DFT results

Compound, Space group, Theory, Result
Ni6La5, "Cmmm, No. 65", DFT (r2SCAN), Drude plasma energy ħΩ_p 3.18 eV; RMS Fermi velocity 3.08 ×10⁵ m/s; ρ_0λ product 16.4 ×10⁻¹⁶ Ω m²; minimum plasma frequency 2.10 eV; maximum plasma frequency 3.64 eV; ρλ product along the best axis 13.3 ×10⁻¹⁶ Ω m²
C10H16ClN2S4Sb, "P-1, No. 2", r²SCAN+rVV10 shifted to the HSE06 gap, static index of refraction (electronic only) 1.97; ε_∞ 3.89; n(589 nm) 2.05; Δn(λ → ∞) 0.166; optical anisotropy Δn (589 nm) 0.202; Abbe number 16
Y3In5O12, Ia-3d, DFT (r2SCAN), main component V_zz of the EFG tensor at Y -3.35 ×10²¹ V/m²; EFG asymmetry parameter η at the Y site 0.77; main component V_zz of the EFG tensor at O 4.48 ×10²¹ V/m²; EFG asymmetry parameter η at the O site 0.68; abs(C_Q) for O 2.77 MHz; highest-frequency O NQR line 0.773 MHz
Zr2NiRh, P21/m, DFT (r2SCAN), C11 203 GPa; C12 148 GPa; C13 126 GPa; C22 211 GPa; C23 139 GPa; C33 180 GPa
Zn3NbZr4, "P4/mmm, No. 123", DFT (r2SCAN), Im ε_inter at ħω = 3 eV 17; Im ε_inter at ħω = 5 eV 8.9
Ga2MoO10Se2, "Pnma, No. 62", hybrid DFT (HSE06), calculated minimum direct band gap 4.96 eV; calculated band gap with SOC 4.95 eV
RhZr6P2, "P-62m, No. 189", DFT (r2SCAN), distance between the nearest zirconium and rhodium atoms 2.64 Å; distance between the nearest zirconium and phosphorus atoms 2.79 Å
InZnLaS3, "Pnma, No. 62", DFT (r2SCAN), "effective mass of holes in the c direction 0.59 m_e; effective mass of holes in the b direction 0.74 m_e; m*_h,a 0.86 m_e"